zinc-blende AlN by DFT (PBEsol) -> ρ 3.248 g/cm³, average nearest-neighbor distance 1.895 Å, cell length a 4.376 Å, minimum pair distance r_min around Al sites 1.895 Å; vs experimental value: a = 4.37 Å (zincblende); AlN (phase not stated): density = 3.26 g/cm³ (298 K, hexagonal)